| formula | symmetry | theory | result |
|---|---|---|---|
| Cs2HgSnS4 | P-1 | HSE06 hybrid DFT | calculated smallest direct gap 3.14 eV |
| Ba2AgTaO5 | P4/mmm | HSE06 hybrid DFT | calculated smallest direct gap 2.95 eV; calculated band gap in the presence of spin-orbit coupling 2.14 eV |
| Y10HfN12 | Cm | r2SCAN meta-GGA | calculated smallest direct gap 0.36 eV; calculated band gap in the presence of spin-orbit coupling 0.20 eV |
| NaAcOTe | P4/nmm | HSE06 hybrid DFT | calculated smallest direct gap 3.25 eV; calculated band gap in the presence of spin-orbit coupling 2.84 eV |
| Ca5Bi2Se2 | C2/m | HSE06 hybrid DFT | calculated smallest direct gap 0.47 eV; calculated band gap in the presence of spin-orbit coupling 0.15 eV |
| K2Si3O7 | Cmc21 | HSE06 hybrid DFT | calculated smallest direct gap 6.31 eV |
| Ca9Ge2S8 | Cm | HSE06 hybrid DFT | calculated smallest direct gap 1.03 eV; calculated band gap in the presence of spin-orbit coupling 0.99 eV |
| SnSb2Te4 | R-3m | HSE06 hybrid DFT | calculated smallest direct gap 0.31 eV |
| Li2ZrN2 | P-3m1 | HSE06 hybrid DFT | calculated smallest direct gap 3.55 eV; calculated band gap in the presence of spin-orbit coupling 2.76 eV |
| Y4N2Te3 | Pnna | HSE06 hybrid DFT | calculated smallest direct gap 2.33 eV; calculated band gap in the presence of spin-orbit coupling 2.13 eV |
| NaGeSiN3 | Cc | HSE06 hybrid DFT | calculated smallest direct gap 5.20 eV |
| CdIn2GeN4 | I-4 | HSE06 hybrid DFT | calculated smallest direct gap 0.98 eV; calculated band gap in the presence of spin-orbit coupling 0.98 eV |